Calculated properties

Compound & Space group & System & Theory & Remark & Result \\
\hline
aluminium nitride & - & P at the Al position, charge -3, spin 1/2, about C1 symmetry, nucleus: N with 3 Al at 1.79 to 1.80 Å, 2.65 Å from the atom with the most spin & r2SCAN on HSE06 geometries & this charge is never the stable one & quadrupole coupling eQVzz/h of ¹⁴N 0.18 MHz; net spin on the atom (in its Voronoi cell) 0.144 electrons \\
the gas-phase dissociative electron attachment e⁻ + SnMe2(SiH3) → SnMe2⁻ + SiH3 & - & - & CCSD(T)//ωB97X-D3(BJ) & not checked against measurements & thermochemical threshold energy at 0 K 0.84 eV \\
SrNi$_3$Ge$_2$ & P6$_3$/mmc & r2SCAN-relaxed structure & r2SCAN + spin-orbit coupling + Boltzmann transport with a constant mean free path & the same calculation in r2SCAN missed its lab check; so anisotropic that a polycrystal's value can lie far from the mean & apparent carrier density from the size of the mean Hall coefficient at 295 K 1.63 ×10²² cm⁻³; Hall mobility at 295 K per nm of mean free path 2.88 cm²/(V s) \\
Cl at the Σ11(113)[1$\bar{1}$0] STGB in bcc Mo & - & solute coverage of 1.01 nm⁻² & PBEsol & the same calculation in r2SCAN missed its lab check & segregation energy from its most stable site in bulk Mo (negative if bound) (most stable site) -2.28 eV \\
amorphous 4:1:1 indium-gallium-zinc oxide & - & O atom (bonded to 4 In; 3.88 Å from the defect) at interstitial H (charge -1; as a hydroxyl; nearest metals Ga at 2.5 Å, Zn at 2.7 Å, In at 2.7 Å, Zn at 3.1 Å and In at 3.2 Å) & r²SCAN & not checked against measurements; a learned potential made the glass; it may ionize in a larger cell; metals trap two of the electrons, and in HSE06 such forms are almost never as stable as charge +1; without the cell's charged background, about 0.2 eV higher per unit of positive charge; with the core hole its sign may differ & initial-state O 1s binding-energy shift (relative to its element's mean in the defect-free film) -0.49 eV; initial-state O 1s binding-energy shift (relative to the same atom without the defect) -0.03 eV \\
aqueous conversion of [Ca(HO2)(OH)(H2O)5] (distorted pentagonal bipyramidal, singlet, ligand bound by 1 OH, protonated at coordinated O) to [Ca(HO2)(OH)(H2O)6] (square antiprismatic, singlet, ligand bound by 1 O, protonated at O) & - & balanced by liquid water; ligand, in any protonation state: peroxide & ωB97M-V/SMD//B3LYP-D4 with no outer waters & not checked against measurements & standard Gibbs energy change at 25 °C 18.8 kJ/mol \\
gas-phase dissociative electron attachment e⁻ + IrCp(PF3) → IrCp⁻ + PF3 & - & - & PBE0-D3(BJ)//ωB97X-D3(BJ) & not checked against measurements; a ground state's spin is unsure & thermochemical threshold energy at 0 K 1.84 eV \\
reaction Rh(cod)(Cp)* → Rh(cod)* + (Cp)* on Rh(111) & - & cod: 1,5-cyclooctadiene & RPBE//rev-vdW-DF2 & the path may rise further; only an estimate, as no saddle converged & energy of the transition state relative to the gas-phase reactant 0.79 eV \\
tungsten monocarbide & P$\bar{6}$m2 & random distribution of tungsten vacancies, 6% of W sites, equivalent to 2.9 per 100 total lattice sites, no thermal vibrations, isotropic average & PBEsol + Kubo-Greenwood & not checked against measurements & residual resistivity 208 μΩ cm; residual resistivity per defect concentration 71 μΩ cm per % of sites \\
otherwise H-passivated 4H-SiC(0001) surface with bilayer-high steps & - & reaction SiCl4(g) → SiCl3* + Cl* (dissociative adsorption; SiCl3 goes to the C atom and Cl to the Si atom) at an atom of a step's edge and the lower terrace's nearest (bare C and bare Si), 2.62 nm² simulation cell & rev-vdW-DF2//r2SCAN+rVV10 & not checked against measurements & adsorption energy before reaction (negative if bound) -0.35 eV; reaction energy (from the separated reactants to the product) -2.31 eV \\
initially bare anatase TiO2(101), after replacing 3.4 O per nm² by S & - & 1.16 nm² cell & r2SCAN+rVV10 & from a provisional projection & mean S-Ti ICOHP (added S bonded to 2 Ti) -4.30 eV; mean S-Ti bond order ICOBI (added S bonded to 2 Ti) 1.03 \\
SiMe4 adsorbed on bare NiSi(010), in the setting Pnma, whose b is the shortest axis & - & coverage 0.89 per nm², intact & r2SCAN+rVV10 & not checked against measurements; the thin slab distorts; the surface is metastable, as it has a lower form & adsorption energy (negative if bound) -0.52 eV \\
transition state in the aqueous cleavage of the As-O bond of As(OH)2-OAs(OH)2 (a cluster model of the native oxide of a III-V compound of As) by HF with H3O⁺ & - & 3 further explicit waters, etchant at 1 mol/L, its parts already together, direct path with no adduct; at this point: As-F forms, As-O breaks and 2 H transfers & B3LYP-D4/C-PCM & - & As-O distance (bond to the leaving group) 1.981 Å; magnitude of the imaginary frequency 182 cm-1; As-F distance (forming bond) 2.387 Å; angle between the forming bond and the bond to the leaving group 169 degrees \\
amorphous SiO$_2$ with a surface concentration of 1.4 free –OH sites/nm² & - & etch step (*O)3SiF + HF(g) → (*O)2SiF2 + *OH (HF breaking the Si-O back bond, with a neighbouring group of the surface as the proton's relay), reacting Si: initial d(Si-F) = 1.58 Å, d(Si-O) = 1.62, 1.64, 1.66 Å, 1.62 Å bond broken, 1.45 nm² supercell & r2SCAN+rVV10 & one patch of a glass that a learned potential made; one site of one small amorphous model; the surface is metastable, as it has a lower form & length of the new Si-F bond in the product 1.58 Å; length of the new O-H bond in the product (shorter of two) 0.96 Å; length of the new O-H bond in the product (longer of two) 0.96 Å \\
gas-phase dissociative electron attachment e⁻ + Hf(NMe2)2(OH)2 → Hf(NMe2)2(OH)⁻ + OH & - & - & PBE0-D3(BJ)//ωB97X-D3(BJ) & not checked against measurements & thermochemical threshold energy at 0 K 5.30 eV \\
gaseous SnCl2(OH2)⁺ & - & doublet, cation of: aquadichlorotin & ωB97X-D3(BJ) & - & Sn-Cl distance (center to ligand) 2.275 Å; Sn-O distance 2.214 Å; Cl-Sn-Cl angle 118 degrees; Cl-Sn-O angle 94 degrees \\